{"formula": "cubic Al3Sc", "sg": "#221", "case": "decohesion between adjacent (111) planes, L12 structure, cut between atomic planes 2.36 Å apart, with Al and Sc outermost on both sides", "xc": "DFT-r2SCAN", "traction (at a rigid opening of 1.4 Å) [GPa]": 10.8, "traction (at a rigid opening of 1.9 Å) [GPa]": 5.60, "traction (at a rigid opening of 2.6 Å) [GPa]": 2.12, "traction (at a rigid opening of 3.6 Å) [GPa]": 0.54}
{"formula": "cubic Ge", "sg": "#227", "case": "cleavage along a (111) plane decorated with H interstitials, Γ_H = 7.16 nm⁻² (1 per primitive 2D cell), cell charge q = 0, cleaved between atomic planes spaced by 2.46 Å", "xc": "DFT-r2SCAN", "remark": "the electronic state may change as the cut opens; the guests' form in the crystal is probably only metastable", "traction (at a rigid opening of 0.25 Å) [GPa]": 5.97, "traction (at a rigid opening of 0.33 Å) [GPa]": 5.98, "traction (at a rigid opening of 0.45 Å) [GPa]": 5.83, "traction (at a rigid opening of 0.65 Å) [GPa]": 4.34, "traction (at a rigid opening of 0.9 Å) [GPa]": 2.96, "traction (at a rigid opening of 1.4 Å) [GPa]": 1.12}
{"formula": "BaF2", "sg": "Fm-3m", "case": "cleavage on the (111) plane, fluorite-type structure, cut between atomic planes 1.79 Å apart, with F outermost on both sides", "xc": "DFT-r2SCAN", "traction (at a rigid opening of 0.15 Å) [GPa]": 4.17, "traction (at a rigid opening of 0.3 Å) [GPa]": 5.77, "traction (at a rigid opening of 0.45 Å) [GPa]": 6.04, "traction (at a rigid opening of 0.6 Å) [GPa]": 5.64, "traction (at a rigid opening of 0.8 Å) [GPa]": 4.77, "traction (at a rigid opening of 1.05 Å) [GPa]": 3.46}
{"formula": "cubic Si", "sg": "#227", "case": "cleavage along a (111) plane decorated with H interstitials, 1 H per 2 primitive in-plane unit cells (planar density 3.9 × 10¹⁴ cm⁻²), electrically neutral cell, fracture plane between layers initially 2.36 Å apart", "xc": "DFT-r2SCAN", "traction (at a rigid opening of 0.25 Å) [GPa]": 11.5, "traction (at a rigid opening of 0.45 Å) [GPa]": 12.9, "traction (at a rigid opening of 0.65 Å) [GPa]": 12.3, "traction (at a rigid opening of 0.9 Å) [GPa]": 10.7, "traction (at a rigid opening of 1.4 Å) [GPa]": 6.99, "traction (at a rigid opening of 2.2 Å) [GPa]": 1.37}
{"formula": "Mo", "sg": "Im-3m", "case": "cleavage on the (110) plane, cut between atomic planes 2.23 Å apart", "xc": "DFT-r2SCAN", "traction (at a rigid opening of 0.15 Å) [GPa]": 19.7, "traction (at a rigid opening of 0.3 Å) [GPa]": 31.4, "traction (at a rigid opening of 0.45 Å) [GPa]": 37.3, "traction (at a rigid opening of 0.6 Å) [GPa]": 39.3, "traction (at a rigid opening of 0.8 Å) [GPa]": 37.8, "traction (at a rigid opening of 1.05 Å) [GPa]": 32.5}
{"formula": "cubic RuSi", "sg": "#221", "case": "decohesion between adjacent (110) planes, cleaved between atomic layers 2.06 Å apart, each surface terminated by both Ru and Si", "xc": "DFT-r2SCAN", "traction (at a rigid opening of 1.05 Å) [GPa]": 16.7, "traction (at a rigid opening of 1.4 Å) [GPa]": 11.8, "traction (at a rigid opening of 1.9 Å) [GPa]": 5.48, "traction (at a rigid opening of 2.6 Å) [GPa]": 1.96, "traction (at a rigid opening of 3.6 Å) [GPa]": 0.63}
{"formula": "cubic FeAl", "sg": "#221", "case": "decohesion between adjacent (110) planes, cleaved between atomic layers 2.01 Å apart, each surface terminated by both Fe and Al", "xc": "DFT-r2SCAN", "remark": "a lower, probably false magnetic state was set aside", "traction (at a rigid opening of 0.15 Å) [GPa]": 20.4, "traction (at a rigid opening of 0.3 Å) [GPa]": 32.0, "traction (at a rigid opening of 0.45 Å) [GPa]": 37.2, "traction (at a rigid opening of 0.6 Å) [GPa]": 38.2, "traction (at a rigid opening of 0.8 Å) [GPa]": 35.3, "traction (at a rigid opening of 1.05 Å) [GPa]": 28.1}
{"formula": "cubic Cu", "sg": "#225", "case": "(111) cleavage with Ag replacing Cu atoms at the fracture plane, 1 Ag per 4 primitive in-plane unit cells (planar density 4.52 × 10¹⁴ cm⁻²), electrically neutral cell, fracture plane between layers initially 2.06 Å apart", "xc": "DFT-r2SCAN", "traction (at a rigid opening of 0.25 Å) [GPa]": 16.8, "traction (at a rigid opening of 0.45 Å) [GPa]": 19.8, "traction (at a rigid opening of 0.65 Å) [GPa]": 18.9, "traction (at a rigid opening of 0.9 Å) [GPa]": 15.9, "traction (at a rigid opening of 1.4 Å) [GPa]": 9.41, "traction (at a rigid opening of 2.2 Å) [GPa]": 3.57}